r2SCAN gives a neutral oxygen interstitial defect in rhombohedral Sc2PBi (space group R-3m) (relative to the pure elements, supercell of 28 atoms) a formation energy of -1.74 eV.
HISS predicts that rhombohedral Hg2Zn3SeTe4 (space group R3m) has a theoretical smallest direct gap of 0.791 eV and a hole mass (harmonic mean over directions) of 0.222 m_e.
r2SCAN+D3(BJ) predicts that Ir4CuAuZn6 (space group C2/m) has a formation energy of -0.23 eV per atom.
HSE06 gives monoclinic Sn5Se5S (space group C2/m) a density of states within about 0.4 eV of the Fermi level of 0.346 states/eV per atom.